Compound  Functional  Remark  Result
Sn diffusion along the Σ3(112)[1-10] symmetric tilt GB in fcc Rh  PBEsol  the same calculation in r2SCAN missed its lab check  [1-10] diffusion activation energy, migration plus any defect formation 2.57 eV; [11-1] diffusion activation energy, migration plus any defect formation 2.84 eV; activation energy in the easiest direction minus the bulk value -1.18 eV; Q_gb,min − Q_bulk + E_seg -1.55 eV
zinc grain-boundary diffusion along the CSL Σ5 (210)[001] symmetric tilt boundary in face-centred cubic iridium  r2SCAN  this method missed its lab check  [001] diffusion activation energy, migration plus any defect formation 2.38 eV; [1-20] diffusion activation energy, migration plus any defect formation 2.91 eV; activation energy in the easiest direction minus the bulk value -1.72 eV; Q_gb,min − Q_bulk + E_seg -1.93 eV